DFT results

surface-hydroxylated m-ZrO2(-111) (4.5 OH_br/nm²), N atom (in C4H12N2Zr; bonded to 2 C and Zr; accepting an H bond from O) of the adsorbed product of the step O-H* + O-Zr(NMe2)3* → (O)2Zr(NMe2)2* + HNMe2 (earlier: Zr(NMe2)4 binds at O-H and loses NMe2 as HNMe2), adsorbed at an areal density of 0.75/nm² by HSE06 ΔSCF on r2SCAN+rVV10 geometries (remark: not checked against measurements; the product may have lower forms) => ΔBE(N 1s) relative to N bound to 2 C and Zr in Zr(NMe2)4(g) -0.54 eV
β-Si3N4(0001) with 6.0 NH2 and 6.0 NH per nm², N atom (in BClH3N2; bonded to H, B and N) of the adsorbed product of the step N-BCl2* + N2H4 → N-BCl(NHNH2)* + HCl (earlier: BCl3 binds at N-H and loses Cl as HCl), coverage 0.67 per nm² by PBEsol ΔSCF on r2SCAN+rVV10 geometries (remark: not checked against measurements; the product may have lower forms) => N 1s core-level shift with respect to N bound to 2 H and another N in gaseous N2H4 -2.52 eV
hydroxylated monoclinic HfO2(-111), with 2.3 terminal OH and 2.3 bridging OH per nm², N atom (in C6H17HfN3; bonded to 2 C and Hf) of the adsorbed product of the step O-Hf(NMe2)3* + O → O-Hf(NMe2)2(NMeCH2)* + OH (earlier: Hf(NMe2)4 binds at O-H and loses NMe2 as HNMe2), coverage 0.76 per nm² by r2SCAN ΔSCF on r2SCAN+rVV10 geometries (remark: not checked against measurements; the product may have lower forms) => N 1s CLS vs. the N site with one Hf and 2 C as bonded neighbours in gas-phase TDMAHf -0.27 eV, N 1s binding-energy shift excluding final-state relaxation (reference: N bonded to 2 C and Hf in the gas-phase Hf(NMe2)4 precursor) 0.62 eV, part of the N 1s core-level shift arising from screening of the core hole, referenced to N bonded to 2 C and Hf in tetrakis(dimethylamino)hafnium vapor -0.89 eV
Si3N4 on the polar faces of Al0.25Ga0.75N, N atom (bonded to 1 H at 1.01 Å, 1 Al at 1.91 Å and 2 Ga at 1.96 to 1.97 Å; bonded to the added H; 6.1 Å into the Al0.25Ga0.75N from the interface at the N face (000-1) of Al0.25Ga0.75N) at interstitial H (charge +1; 5.1 Å into the Al0.25Ga0.75N from the interface at the N face (000-1) of Al0.25Ga0.75N) in a stack by HSE06 ΔSCF (remark: atoms' shifts narrowly missed their lab check; one small model of the interface) => N 1s core-level shift relative to the mean binding energy inside defect-free Al0.25Ga0.75N 1.23 eV